optB88-vdW//rev-vdW-DF2 predicts that CH3CH2O adsorbed on the Ru(0001) surface at an ethylbenzene precoverage of 1.3 nm⁻² (1.59 nm² cell, PhEt: ethylbenzene) (remark: the same calculation in rev-vdW-DF2 missed its lab check on clean surfaces; the clean surface's cell may differ in width) has a change in adsorption energy from the clean surface (positive if weaker) of 0.15 eV.